ScMo3N6 [No. 182] by DFT-r2SCAN → V/N 11.8 A^3/atom
Cs2Pt2In [No. 164] by r2SCAN+rVV10 → formation energy per atom -0.31 eV/atom
ZrFe3(11-23) [No. 166] by DFT-r2SCAN → surface energy σ 2.49 J/m2
SrCa14Eu(O2)16 [Cm] by DFT-r2SCAN (remark: the magnetic order is undecided) → total magnetic moment per atom 0.15 μB per atom